Calculated properties

* BaLaCuS$_3$ in Cmcm, orthorhombic: PBEsol volume 24.1 Å³/atom
* TiPt$_2$S$_6$ in R-3, rhombohedral, 1.5 GPa: HSE06+D3 calculated smallest direct gap 1.702 eV, hole mass (harmonic mean over directions) 0.887 m_e
* GeH$_3$Cl in Cmc2$_1$, orthorhombic, 4 GPa: LDA mean electron effective mass 0.46 m_e
* CsLuCdSe3 in Cmcm: optB88-vdW mean electron effective mass 0.22 m_e
* Hg2CuTi-type Mn$_2$CoGe, (001) in-plane biaxial strain of -2.25%, no out-of-plane cell relaxation: PBEsol orbital moment of the most magnetic element 0.016 μB, energy relative to the unstrained cell 18.13 meV/atom, mean in-plane stress, positive in tension -11.86 GPa
* Sr$_2$Au$_3$AlGe$_4$ in P-4m2, tetragonal: SevenNet-l3i5 (machine-learned potential) formation energy -0.52 eV/atom
* MnCo$_2$Al in P4/mmm, tetragonal: PBEsol+SOC (remark: doubtful: it includes the strain energy of another functional's geometry) energy relative to the Fm-3m order 30.93 meV/atom
* Zn$_2$GaMg in Pmma, orthorhombic, ε = +2% along [001], all other strain components zero: r2SCAN mean distance to the nearest neighbour 2.749 Å, shortest distance from Mg to its first shell of neighbours 2.852 Å, longest distance from Mg to its first shell of neighbours 3.142 Å
* Ba$_3$As$_2$Sb in P-62m, hexagonal: PET-OMat-S+D3(BJ) (machine-learned potential) formation energy -0.98 eV/atom
* CoAg$_2$Cu$_2$ in I4/mmm, tetragonal, +2% biaxial strain parallel to (001): PBEsol volume 13.4 Å³/atom
* La$_3$Rh$_4$Ge$_4$ in Immm, orthorhombic: vdW-DF-cx density of states within about 0.4 eV of the Fermi level 0.576 states/eV per atom
* MoSiO$_2$ in P3m1, trigonal: RPA@r2SCAN formation energy -1.20 eV/atom